Calculated properties

Si3Sn in I4/mmm was studied in r2SCAN+rVV10, where its DOS within ~0.2 eV of E_F equals 0.476 states/eV per atom and its mean Fermi speed equals 14.29 10⁵ m/s.

Au2AgCu in No. 123 was studied in r2SCAN+D3(BJ), where its DOS within ~0.2 eV of E_F equals 0.263 states/eV per atom and its mean Fermi speed equals 11.48 10⁵ m/s.

Ag5Cu3 in P4/mmm was studied in TM, where its DOS within ~0.2 eV of E_F equals 0.283 states/eV per atom.

TiNi2Al3 in P4/mmm was studied in sX-LDA, where its DOS within ~0.2 eV of E_F equals 0.329 states/eV per atom.

Within r²SCAN, Y3GaO in No. 221 is found to have a DOS within ~0.2 eV of E_F of 0.553 states/eV per atom, an intraband plasma frequency ω_p (isotropic average) of 4.004 eV and a direction-averaged ρλ of 15.26 10⁻¹⁶ Ω m².

Within LDA (VWN), ZrWSe4 in No. 10 (at the lattice parameters of ZrTiSe4) is found to have a DOS within ~0.2 eV of E_F of 0.695 states/eV per atom.

α-VIr (-1.5% axial strain in the [100] direction) was studied in revTPSS (remark: doubtful: the average over energy may be far from the value at the Fermi level itself, and can even change the other way), where its DOS within ~0.2 eV of E_F equals 0.595 states/eV per atom.

ordered In0.5Al0.5Te in No. 166 was studied in LDA (VWN), where its DOS within ~0.2 eV of E_F equals 0.282 states/eV per atom and its mean Fermi speed equals 6.842 10⁵ m/s.